First-principles data

Crystal & Symmetry & Method & Remark & Energy advantage of parallel spin alignment over the best alternative arrangement [meV per magnetic atom] \\
\hline
rhombohedral LaCo$_3$ & R$\bar{3}$m, #166 & DFT-r2SCAN & - & -16 \\
monoclinic CuPdF$_6$ & C2, #5 & DFT-r2SCAN & - & 6 \\
rhombohedral Fe$_3$Pt & R$\bar{3}$m, #166 & DFT-r2SCAN & - & 171 \\
cubic TlNiCl$_3$ & Pm$\bar{3}$m, #221 & r²SCAN+U+rVV10 & - & -138.7 \\
trigonal K$_3$YIr$_2$O$_9$ & P$\bar{3}$m1, #164 & DFT-r2SCAN & - & -199 \\
tetragonal MnNiBe$_2$ & P4/mmm, #123 & r²SCAN+rVV10 & - & -32 \\
monoclinic Bi$_2$TcO$_5$ & C2/m, #12 & DFT-r2SCAN & - & -199 \\
orthorhombic IrOF$_4$ & C222$_1$, #20 & r²SCAN+rVV10 & - & -150 \\
tetragonal YCrO$_4$ & I4$_1$/a, #88 & r²SCAN+U & the magnetic order is undecided & -0.4 \\
tetragonal Cs$_4$CoO$_4$ & I$\bar{4}$2m, #121 & DFT-PBE & - & -6 \\
orthorhombic KNaMn$_2$O$_4$ & Pmn2$_1$, #31 & r²SCAN+U+rVV10 & - & -62 \\
monoclinic CrVO$_3$F & P2$_1$, #4 & r²SCAN+U & - & 11 \\
Cu2OCl2 & Fddd & DFT-r2SCAN & - & -21 \\
γ-Fe2SiO4 & Fd-3m & r²SCAN+U & - & -2.5 \\
triclinic CrO$_3$ & P$\bar{1}$, #2 & r²SCAN+rVV10 & - & -20 \\
FeF2 & C2/m & r²SCAN+U+rVV10 & - & -22 \\
LiVSi$_2$O$_6$ pyroxene & - & r²SCAN+U & - & -15.5 \\
triclinic Al$_3$CrO$_6$ & P$\bar{1}$, #2 & r²SCAN+U & - & -23.6 \\
BiCoO3 & Pbcm & r²SCAN+U & - & -154 \\
monoclinic CrVBr$_4$ & C2/c, #15 & r²SCAN+U & - & -7 \\
CrBrCl & Pmn21 & r²SCAN+rVV10 & - & -1 \\
Mn2RhGeO6 & R3 & r²SCAN+U & - & 9.7 \\
triclinic NiCoF$_6$ & P$\bar{1}$, #2 & r²SCAN+U & - & -51 \\
tetragonal CsFe$_2$(PO$_4$)$_2$ & I$\bar{4}$, #82 & DFT-r2SCAN & - & -8.5 \\
α-NaFeO$_2$ & - & DFT-HSE06 & - & 18 \\
Heusler Rh$_2$MnSi & - & DFT-r2SCAN & - & 96 \\
rhombohedral LiCuO$_2$ & R$\bar{3}$m, #166 & r²SCAN+rVV10 & - & -13 \\
triclinic Mn$_2$Fe$_3$Ti$_3$O$_{12}$ & P1, #1 & r²SCAN+U & - & -71 \\